* orthorhombic Ir5Re (space group Cmmm, #65): HSE06 hybrid DFT softest optical mode frequency at q = 0 (negative if unstable) 94.13 1/cm
* Fe5Ni (space group P4/mmm), +3% uniaxial strain along [001]: r2SCAN meta-GGA (remark: not the ground state) mean lateral strain ε_lat -0.845 %